Simulation summary

crystal  symmetry  case  method  remark  result  measured
(101) Au3Ba10I17 surface  P21/m, No. 11  -  r2SCAN+rVV10  perhaps lowered by a distortion  surface energy 0.3 J/m²  -
Li8Sr  I4/mmm, No. 139  -  DFT (r2SCAN)  -  V/N 26 A^3/atom  -
Be4MgSe4Te  Cc, No. 9  point defect N(Se)  the study of a defect (r2SCAN+rVV10, against HSE06's band edges, with one trapped carrier's self-interaction removed)  -  E_form (mid-gap Fermi level, growth conditions favoring the defect) 0.77 eV  -
(20-21) BPt2 surface  P-3m1, No. 164  -  r2SCAN+rVV10  -  surface energy 1.8 J/m²  -
CsGe3Ni3Sc12Te12  P-62m, No. 189  -  DFT (r2SCAN)  -  magnetic moment 0.0 Bohr magnetons per atom  -
(001) Cu2HfS4Zn surface  I-42m, No. 121  -  the study of adsorption in HSE06+D4 (starting from r2SCAN's structures)  -  HSE06-D4 E_ad of H 1.29 eV  -
CSi  P63, No. 173  -  DFT (r2SCAN)  -  calculated density 3.11 g/cm³; formation energy with respect to competing phases 87 meV/atom; E_coh 6.35 eV/atom  CSi (α (hexagonal), P63mc): density = 3.21 g/cm³; CSi (β (cubic), F-43m): cohesive energy = 6.34 eV per atom
Bi14O24Ru  I-4, No. 82  -  DFT (r2SCAN)  -  E_form -1.2 eV/atom  -